DFT results

gas-phase reaction PCl3 + NH3 → PCl2(NH2) + HCl
functional: PBE0-D3(BJ)
remark: not checked against measurements; the barrier from the reactants' complex may be much higher
enthalpy of activation at 298 K (one step, relative to separated reactants): 27.5 kJ/mol
entropy of the transition state relative to the separated reactants at 298 K and 1 bar, single step: -145 J/(mol K)

gas-phase abstraction Ru(cymene)(tmm) + H → Ru(cyclo[C(C(CH3)2)CHCHC(CH3)CHCH])(tmm) + H2, cymene: p-cymene, tmm: trimethylenemethane
functional: PBE0-D3(BJ)//ωB97X-D3(BJ)
remark: the same calculation in ωB97M-V missed its lab check on activation energies
enthalpy of activation at 298 K (doublet pathway, from separated reactants): 0.1 kJ/mol